Simulation summary

formula & space group & functional & result \\
\hline
C$_4$H$_{12}$Cu$_2$F$_4$N$_2$O$_4$ & C2/c & r²SCAN+rVV10 & calculated direct gap E$_g$^dir 1.46 eV \\
Ca3LaSi8 & P-4m2 & DFT (r2SCAN) & average Bader volume of Ca 14.0 Å^3; average Bader volume of La 22.1 Å^3; average Bader volume of Si 23.4 Å^3 \\
C$_2$H$_7$GdO$_8$S & P$\bar{1}$ & r²SCAN+rVV10 & n(C 2p) per atom summed over filled states 2.4; barycentre of the filled part of the C 2p band referenced to the valence band edge E$_v$ -4.16 eV; n(O 2p) per atom summed over filled states 4.8; barycentre of the filled part of the O 2p band referenced to the valence band edge E$_v$ -2.88 eV; n(S 3p) per atom summed over filled states 1.2; barycentre of the filled part of the S 3p band referenced to the valence band edge E$_v$ -5.83 eV \\
GaTaO$_4$ (gallium orthotantalate) & C2/m & DFT (r2SCAN) & n-type DOS effective mass 4.8 mₑ; effective density of states in the conduction band at room temperature 2.6e+20 per cm³; energy separation between the two lowest conduction bands 0.31 eV; effective mass of holes 3.6 mₑ; effective hole mass for density of states calculations 11 mₑ; N$_V$ (300 K) 8.8e+20 per cm³ \\
FeO$_8$P$_2$Ti & P1 & r²SCAN+U & bulk modulus K 133 GPa \\
sodium yttrium chloride (Na$_2$YCl$_5$) & Cmcm & r²SCAN+rVV10 & distance between the nearest yttrium and chlorine atoms 2.56 Å; distance between the nearest sodium and chlorine atoms 2.72 Å \\
C14H14BrNO4 & P21 & r²SCAN+rVV10 shifted to the HSE06 gap & photon energy hν at the 1 per micron onset of direct absorption 3.49 eV; calculated absorption threshold measured from the band-gap energy 0.04 eV; photon energy hν at the 10 per micron onset of direct absorption 5.04 eV; coefficient of direct absorption for 589 nm light 0.00 per μm; theoretical maximum power conversion efficiency of a 0.5 μm thick solar cell from direct absorption 0.5 % \\
rubidium iron tin bromide (RbFe$_2$SnBr$_8$) & P1 & r²SCAN+U+rVV10 & electron effective mass m* 22.00 mₑ \\
lithium americium sulfide (LiAmS$_2$) & R$\bar{3}$m & DFT (r2SCAN) & distance between the nearest lithium and sulfur atoms 2.77 Å; distance between the nearest americium and sulfur atoms 2.78 Å \\
intermetallic Mg$_2$Ag$_4$ZnGa$_2$ & C2/m & DFT (r2SCAN) & bare conduction-electron plasma energy E$_p$ 6.61 eV; smallest principal value of unscreened ħω_p 6.21 eV; lowest bulk plasmon energy 10.48 eV; −Re(ε)/Im(ε) at a wavelength of 633 nm 1.4; total solar absorptance of an opaque surface 19 %; daylight transmittance of a 10 nm film 22 % \\
Rb4AuHCl2 & P2/m & r²SCAN+rVV10 & electron effective mass m* 0.56 mₑ \\
Rb8As2Se & Immm & hybrid DFT (HSE06) & calculated direct gap E$_g$^dir 1.00 eV; calculated band-gap energy (incl. SOC) 0.81 eV \\